Computed values

compound & symmetry & case & functional & remark & result \\
\hline
the gas-phase protolysis WCl2F3 + HF → WClF4 + HCl & - & - & ωB97M-V//ωB97X-D3(BJ) & this method missed its lab check on transition metals' reaction enthalpies; strong spin-orbit coupling is left out & enthalpy of reaction at 298 K -11.6 kJ mol⁻¹; Gibbs free energy change for the reaction at 100 °C and 1 bar -11.2 kJ mol⁻¹; Gibbs free energy change for the reaction at 200 °C and 1 bar -11.1 kJ mol⁻¹; Gibbs free energy change for the reaction at 300 °C and 1 bar -11.0 kJ mol⁻¹; Gibbs free energy change for the reaction at 400 °C and 1 bar -10.9 kJ mol⁻¹ \\
tetragonal TaAl3 & I4/mmm & D0₂₂ type, tensile loading along [001] superimposed on 8 GPa hydrostatic pressure held fixed, remaining stresses relaxed, stress and strain referred to the pressurized reference state & r²SCAN & past the first instability in r2SCAN & minimum eigenvalue of the acoustic tensor at 17.5% tensile strain 28.9 GPa; minimum eigenvalue of the acoustic tensor at 20% tensile strain 21.2 GPa; minimum eigenvalue of the acoustic tensor at 22.5% tensile strain 6.7 GPa \\